When a free-standing (001) slab of polar orthorhombic (Pca21) HfO₂ with 6 cation layers ([001] polar axis, 1×2 in-plane supercell, 1 extra O²⁻ on the positive surface and 1 missing from the negative surface per 52 Å²) is calculated with r²SCAN+rVV10 (remark: not checked against measurements), the surface formation energy (mean of both faces) is 2.34 J/m^2, the ΔE vs. bulk monoclinic (P21/c) is 682.1 meV per cation, the bulk energy difference ΔE, parent phase minus monoclinic (P21/c) phase is 44.8 meV per cation and the vacuum level of the positively polarized surface relative to the negatively polarized surface is -0.53 eV.